We ran PBEsol on a (10-10)-oriented Nb<sub>2</sub>Cu<sub>3</sub>Al surface in P6<sub>3</sub>/mmc (film thickness 12.8 Å) and found that its surface energy is 2.2 J/m2.
We ran vdW-DF3-opt2 on the (11-20) surface of RbK2I3 in P-3m1 (12.6 Å film) (remark: doubtful: it includes the strain energy of another functional's geometry) and found that its surface energy is 0.2 J/m2.